| compound | symmetry | case | theory | number of unpaired electrons in the +2 charge state | number of unpaired electrons in the +1 charge state | number of unpaired electrons in the -1 charge state | number of unpaired electrons in the -3 charge state | local magnetic moment on the Li atom in charge state +2, within its PAW sphere [μ_B] |
|---|---|---|---|---|---|---|---|---|
| ordered Hf$_{0.5}$Zr$_{0.5}$O$_2$ | #4 | substitutional Li on the Zr site, an ordered alloy | r2SCAN meta-GGA | 1 | 0.0 | 0.0 | 0.0 | 0.00 |